DFT results

Crystal	Space group	System	Functional	Moment within spheres of topmost atoms (W) [μB]
AlTiW2O8	P-1	(100) surface, ending in 3 O over O	r2SCAN+U	0.34